[r2SCAN+rVV10] (001)-oriented Cs₁₀Rb₂TiPb₅Sn₃S₄ surface (P1̄): specific surface energy = 0.22 J m⁻²
[r2SCAN] LiCeO2 (P4/mmm): ΔHf = -2.90 eV/atom
[r2SCAN] CaZr5C3 (P21/m) (remark: the magnetic order is undecided): total magnetic moment per atom = 0.00 μB per atom
[r2SCAN+rVV10] (010)-oriented SiO₂ surface (Cmc2₁): ionization energy = 8.31 eV [expt.: SiO2 (amorphous): ionisation energy = 9.4 eV]
[r2SCAN] Mn₂Ni₃Ga (P3̄m1) (remark: the magnetic order is undecided): maximum on-site magnetic moment = 3.55 Bohr magnetons, saturation magnetisation μ_0M_s = 0.66 T, absolute value of the spin polarization at EF = 60 %, ferromagnetic stabilization energy relative to the lowest competing magnetic order = -141 meV per magnetic atom
[the learned potential PET-MAD, at its own relaxed structure and not DFT's] ScAlSiO₅ (P2₁/c): mean atomic volume of the MLFF-optimized structure = 10.35 Å^3/atom, MLFF-predicted E_form after MLFF relaxation = -3.282 eV/atom, ML-potential decomposition energy (negative if stable, all structures relaxed with the same potential) = 123 meV/atom
[r2SCAN] α-Mg₂C₃: ΔHf = 0.06 eV/atom [expt.: formation enthalpy = 79.5 kJ/mol (298 K)]
[r2SCAN] Ti5Mn8 (Cm), (010) surface: specific surface energy = 2.05 J m⁻²